Computed values

When the Mn_Sr defect in Aurivillius-phase strontium bismuth tantalate [Cmc21] is calculated with HSE06 (remark: this method missed its lab check on levels), the zero phonon line (electron capture at charge +1) is 2.16 eV, the relaxation energy (electron capture at charge +1) is 1.96 eV, the mean phonon energy (electron capture at charge +1) is 63 meV and the classical barrier to nonradiative capture (electron capture at charge +1) is 0.01 eV.
When a surface Al atom (bonded to 3 N, and to O of the adsorbate; 1.8 Å below the adsorbate-free surface's top heavy atom; Al-N 1.88 to 1.89 Å, Al-adsorbate O 1.77 Å) beside intact adsorbed acetylacetone (enol) on AlN(0001) slab with three F adatoms per four first-layer Al atoms (areal coverage of 1.00 per square nanometer) is calculated with HSE06 ΔSCF on r2SCAN+rVV10 geometries (remark: its lab check passed, but had no case like this; the slab has an unscreened polarization field; the slab's own field lowers the top's lines by roughly 0.55 eV against the substrate's; its calibration, in a metal, may not carry over; a bond of the surface opens), the core-level Al 2p3/2 binding energy (from the vacuum level of the adsorbate-free surface, calibrated to one measured line) is 80.07 eV.
We ran HSE06-D3(BJ)//r2SCAN+rVV10 with a ωB97M-V cluster correction on the etch step (*Si)2SiCl2 + H(g) → (*Si)SiHCl2 + *Si• (H• breaking the Si-Si back bond; once the site has reacted with 1 Cl2) on Si(111) whose top-layer Si atoms each carry one Cl (surface area of 1.15 nm² per cell) (remark: r2SCAN+rVV10 missed its lab check on barriers; an adsorbed atom starts beneath the surface; includes the strain of a crowded layer; semilocal DFT tends to lower or remove radicals' barriers; the path was followed in a higher electronic state) and found that its activation barrier (from the adsorbed state) is 0.23 eV, its transition-state energy (relative to the separated reactants) is 0.26 eV and its overall barrier (largest rise from any state to a later one) is 0.26 eV.
We ran G0W0@ωB97X-D3(BJ)//ωB97X-D3(BJ) on gaseous SnF3I (name: trifluoroiodotin) (remark: not checked against measurements) and found that its binding energy of occupied level 2 (counted from the highest, with levels of like energy grouped) is 13.4 eV, its binding energy of occupied level 3 (counted from the highest, with levels of like energy grouped) is 15.0 eV, its binding energy of occupied level 4 (counted from the highest, with levels of like energy grouped) is 15.3 eV, its binding energy of occupied level 5 (counted from the highest, with levels of like energy grouped) is 15.8 eV, its binding energy of occupied level 6 (counted from the highest, with levels of like energy grouped) is 16.3 eV and its binding energy of occupied level 7 (counted from the highest, with levels of like energy grouped) is 18.7 eV.
When an intermediate of the gas-phase protolysis Nb(OH)3Cl2 + H2O → Nb(OH)4Cl + HCl (singlet, whose only reacting bonds are the old H-O and the new Nb-O) is calculated with r2SCAN-D4//ωB97X-D3(BJ) (remark: not checked against measurements), the enthalpy at 298 K relative to the separated reactants is -16.0 kJ/mol.
We ran r2SCAN on HSE06 geometries on the (Cl_O–Ca_Al) defect complex in α-alumina (charge +1, spin 1/2, about C1 symmetry, nucleus: O with 4 Al at 1.84 to 1.98 Å, 2.76 Å from the atom with the most spin) and found that its quadrupole coupling eQVzz/h of ¹⁷O is 2.04 MHz and its net spin on the atom (in its Voronoi cell) is 0.030 electrons.
When one impact of a neutral 5 eV O atom on pristine Ru(0001) (normal incidence, impact line 0.77 Å from a top Ru atom and 1.30 Å from another Ru atom 2.0 Å below the top, slab at 0 K) is calculated with r2SCAN molecular dynamics (remark: not checked against measurements; one trajectory, not a mean), the number of the slab's bonds left broken is 0.00.
When the (Ti_Hf–In_Hf) defect complex in baddeleyite-type hafnium oxide (most stable configuration of each charge state) is calculated with r2SCAN (remark: not checked against measurements), the relaxation volume (charge -1, Fermi level at the valence band top) is -0.2 Å³, the relaxation volume (charge -1, Fermi level at the conduction band bottom) is -1.1 Å³, the slope of the formation energy with tensile biaxial strain in the (001) plane (charge -1, Fermi level at the valence band top) is 35 meV/% and the slope of the formation energy with tensile strain under uniaxial stress along [100] (charge -1, Fermi level at the valence band top) is -33 meV/%.